Within vdW-DF2, orthorhombic LiCuZn2 (Immm, No. 71) is found to have an electronic density of states near the Fermi level (within about 0.4 eV) of 0.296 states/eV per atom.
Within r²SCAN+D3(BJ), CdI2-type HfTe2 is found to have an electronic density of states near the Fermi level (within about 0.4 eV) of 0.206 states/eV per atom.
Within HSE06+D3(BJ), PdNiTe4 (P2/m) is found to have an electronic density of states near the Fermi level (within about 0.4 eV) of 0.402 states/eV per atom.
Within WC, monoclinic TiMo2Zr6N3 (C2/m, No. 12) is found to have an electronic density of states near the Fermi level (within about 0.4 eV) of 0.707 states/eV per atom.